Calculations on a neutral N vacancy in TaWN (P4/nmm) with r2SCAN yield a M_tot(with vacancy) − M_tot(pristine) of 0.00 μ_B.
Calculations on a neutral Cu monovacancy in BaYCuTe3 (Cmcm) with r2SCAN+rVV10 yield a M_tot(with vacancy) − M_tot(pristine) of 0.00 μ_B.
With r2SCAN+U, we obtain for a neutral Mn monovacancy in LiMn2F7 (C2/c) a M_tot(with vacancy) − M_tot(pristine) of -7 μ_B.
With r2SCAN, we obtain for a neutral O vacancy in pyrochlore La2Hf2O7 (Fd-3m) a M_tot(with vacancy) − M_tot(pristine) of 0.00 μ_B.